First-principles data

[GGA-PBEsol] MoW3 [Immm]: volume = 16 Å³/atom
[PET-OMat-S (machine-learned potential)] As2GaIn [Pmn2_1], (100) face, slab thickness = 8.3 Å: surface energy = 0.4 J/m2
[GGA-PBEsol] GeSi5 [P3m1], (11-20) surface, 5.8 Å film, hydrogen-capped: electron affinity = 3.4 eV
[GGA-PBEsol] CoCuMn2Sb2 [P-4m2]: calculated band gap = 0.0 eV
[GGA-PBEsol] MoN2Ta [P-3m1]: density of states within about 0.2 eV of the Fermi level = 0.385 states/eV per atom
[SevenNet-l3i5 (machine-learned potential)] LaNbO8Si2 [I-4m2], (100) face, slab thickness = 3.5 Å: surface energy = 0.7 J/m2
[revTPSS] Ge5SSe2Te2 [Cm], (010) face, slab thickness = 4.0 Å: electron affinity = 4.0 eV
[HSE06] CsCl-type RbI [Pm-3m], (110) surface, 15.4 Å film: ionization energy = 5.6 eV; vs experiment: RbI (Fm-3m): ionisation energy = 7.12 eV (photoelectric threshold)
[r²SCAN] beta-molybdenum disilicide [P6_222], Bi_{Si} defect, substitution level 1/18: calculated gap between filled and empty levels = 0.000 eV
[r²SCAN] Cd3S2Se [P3m1]: calculated widest gap near the Fermi level = 1.115 eV, calculated gap between filled and empty levels = 1.115 eV
[GGA-PBE] D023-ZrGa3 [I4/mmm]: volume = 17 Å³/atom
[SevenNet-l3i5 (machine-learned potential)] MgNi4S8 [R-3m], Zn_{Ni} defect (site 2 of 2), substitution level 1/8: substitution energy = -0.5 eV
[GGA-PBEsol] InAlN2 [P3m1], (11-20) surface, 8.3 Å film: ionization energy = 5.4 eV
[r²SCAN] breithauptite (NiSb) [P63/mmc]: density of states within about 0.2 eV of the Fermi level = 0.444 states/eV per atom, mean Fermi velocity = 6.663 10⁵ m/s
[r2SCAN0] Cl4Cs2InLi [P4mm], S_{Cl} defect (next to 1 Li), substitution level 1/16 (remark: doubtful): calculated widest gap near the Fermi level = 2.775 eV
[GGA-PBEsol] GeO3Pt [Cc], Ga_{Ge} defect, doped with 16.7% gallium: lattice constant a = 4.215 Å, lattice constant b = 11.84 Å, lattice constant c = 5.128 Å, mean distance from the doped site to its 5 nearest neighbours = 2.007 Å, change in volume per atom = -0.371 %